Computed values

At the PBEsol ΔSCF on r2SCAN geometries level, an added Si atom (bonded to 4 O at 1.60 to 1.64 Å; 2.9 Å into the amorphous Al2O3 from the electrode's outer plane) at Si on Al's site (2.9 Å into the amorphous Al2O3 from the electrode's outer plane) in a stack of amorphous Al2O3 capacitor with Mo(110) electrodes and 6.2 excess O atoms per nm² (remark: atoms' shifts narrowly missed their lab check; one small model of the interface; the stack has a lower, rebuilt form; includes a wider rearrangement of the stack; the oxide's binding energies are probably too high) shows a Fermi-level-referenced Si 2p binding energy (calibrated with one measured line) of 103.43 eV. According to transition-state theory on rev-vdW-DF2//r2SCAN+rVV10, the reaction [C8H20NSi]* + HfCp(NMe2)3 → NMe2* + [C8H20NSi]Hf(C5H5)(NMe2)2* (HfCp(NMe2)3 = (cyclopentadienyl)tris(dimethylamido)hafnium) at a full inhibitor layer of butyl(dimethylamino)dimethylsilane (bound by SiMe2(nBu)(NMe2) → SiC8H20N* + ½ H2; 1.3 per nm²), less one molecule per cell, on bare Cu(111) (1.48 nm² cell, gas at 10 Pa) (remark: not checked against measurements; from a constrained structure, not a true saddle; with estimated vibrations) has a decadic logarithm of the rate coefficient in s⁻¹ for reaction out of the adsorbed state at 250 °C of -12.9.